Computed values

Q: What does DFT-r2SCAN give for AsSe (arsenic monoselenide) [F-43m] (under an applied pressure of 4.5 GPa)?
A: The density of states within about 0.2 eV of the Fermi level is 0.574 states/eV per atom and the mean Fermi velocity is 7.879 10⁵ m/s.